Computed values

tetragonal HfZr₂TiN₄(110) surface [No. 99], 11.2 Å thick layer / DFT-r2SCAN / surface energy: 1.51 J/m2
orthorhombic TiMoSiGe [No. 25], As on the Ge site, on 1 of 8 sublattice sites / HISS / density of states within about 0.4 eV of the Fermi level: 0.414 states/eV per atom
tetragonal Zr₄AuIn₃(110) surface [No. 123], 11.0 Å thick layer / vdW-DF3-opt1 / density of states within about 0.2 eV of the Fermi level: 0.952 states/eV per atom
monoclinic Y₃SnTe₂ [No. 15], Se on the Te site (site 2 of 2), on 1 of 12 sublattice sites / DFT-r2SCAN / density of states within about 0.4 eV of the Fermi level: 0.313 states/eV per atom
trigonal PdAuAgSn₂ [No. 156] / DFT-PBEsol / density of states within about 0.4 eV of the Fermi level: 0.334 states/eV per atom
monoclinic CdZn₅S₃Se₃ [No. 8], neutral S on the Se site (site 3 of 3), supercell of 36 atoms / DFT-r2SCAN / theoretical widest gap near the Fermi level: 1.974 eV / theoretical gap between filled and empty levels: 1.974 eV
monoclinic In₃Ga₂AlAs₆ [No. 5], Cd on the In site (site 1 of 2), 11.1% Cd substitution / DFT-r2SCAN / theoretical widest gap near the Fermi level: 0.570 eV / theoretical gap between filled and empty levels: 0.000 eV
CaMgSb₂, slab cut parallel to the (100) plane, ~9 Å thick ({100} of the parent tetragonal lattice), outermost Mg replaced by Cd / DFT (LDA) / ionization energy: 4.13 eV